Computed values

| Formula | Symmetry | Case | Theory | Remark | Transverse elastic wave velocity in the polycrystal [km s⁻¹] | θ_D from elastic constants [K] | lab value |
|---|---|---|---|---|---|---|---|
| ordered Al0.5In1.5O3 | #155 | R3-ordered, unlike-pair fraction 38% | SevenNet-0 (machine-learned potential) | - | 3.091 | 450.0 | - |
| MgCo2O3 | P3m1 | - | GGA-PBE | not the ground state | 2.454 | 363.2 | - |
| MoTi | Pm-3m | on the lattice of NbTi | GGA-PBEsol | doubtful | 1.290 | 171.2 | - |
| tin(IV) nitride (Sn3N4) | #220 | - | PET-OMat-S (machine-learned potential) | - | 2.617 | 350.3 | - |
| FNb2 | #69 | - | GGA-PBEsol | - | 2.754 | 369.1 | - |
| BGaP2 | #156 | - | revPBE | - | 4.528 | 584.0 | - |
| Ba2ScTaO6 | P4/mmm | P4/mmm order with 67% unlike pairs | GGA-PBEsol | - | 3.743 | 514.8 | - |
| AgAuS | Cmcm | - | PBE+D3(BJ) | - | 1.198 | 148.8 | - |
| cadmium orthostannate (Cd2SnO4) | #227 | - | r2SCAN meta-GGA | - | 2.437 | 339.6 | - |
| TiCrN2 | Imma | - | PET-OMat-S (machine-learned potential) | - | 4.578 | 723.4 | - |
| cuprous chloride (CuCl) | #225 | - | GFN1-xTB (tight binding) | - | 2.273 | 298.0 | CuCl (sphalerite, F-43m): Debye temperature = 240 K (300 K); CuCl (zincblende, F-43m): transverse speed of sound = 1.456 km/s (Hill average from single-crystal stiffnesses, ultrasonic pulse) |
| ordered InP0.8As0.2 | #82 | - | GGA-PBEsol | - | 2.507 | 281.4 | - |
| caesium fluoride (CsF) | #216 | - | DFT-LDA | - | 0.617 | 66.09 | CsF (Fm-3m): Debye temperature = 245 K |
| Ga4SeS3 | Pm | - | GGA-PBEsol | - | 1.845 | 215.1 | - |
| diamond cubic elemental silicon | #227 | - | modified Tersoff (force field) | - | 5.444 | 660.1 | transverse speed of sound = 5.5 km/s, Debye temperature = 645 K (diamond, 300 K) |
| Ge2HfO8Zr | #8 | - | GGA-PBEsol | - | 3.145 | 451.9 | - |
| CdMgO4Zn2 | #6 | - | GGA-PBEsol | - | 2.471 | 354.4 | - |
| HgSSeTe2Zn3 | #8 | - | GGA-PBE | - | 1.891 | 209.4 | - |
| CSi7 | #6 | - | GFN1-xTB (tight binding) | - | 4.719 | 586.5 | - |
| ordered Ge0.125Si0.875 | #25 | - | r2SCAN meta-GGA | - | 4.967 | 597.7 | - |
| B2 IrAl | Pm-3m | - | r2SCAN meta-GGA | doubtful: the smearing may have much effect on the result | 2.857 | 400.4 | - |
| fcc elemental iron | - | - | GGA-PBE | not the ground state | 3.969 | 597.0 | Fe (Im-3m): transverse speed of sound = 3200 m/s; Fe (phase not stated): Debye temperature = 470 K (low temperature limit) |
| titanium orthosilicate (TiSiO4) | #65 | - | GGA-PBEsol | - | 5.934 | 939.6 | - |
| ordered Si0.5Sn0.5 | #186 | - | PET-OMAD-S (machine-learned potential) | - | 2.541 | 281.5 | - |